First-principles data

| Crystal | Case | Theory | Shortest P-Cu distance from the solute [Å] | Bader charge of the P solute [e] | Voronoi volume of the P solute [Å³] |
|---|---|---|---|---|---|
| solute P atom at the [1-10] symmetric tilt CSL boundary Σ19(331) in FCC Cu | most stable site, one solute atom per 1.11 nm² | r²SCAN | 2.36 | -0.57 | 11.4 |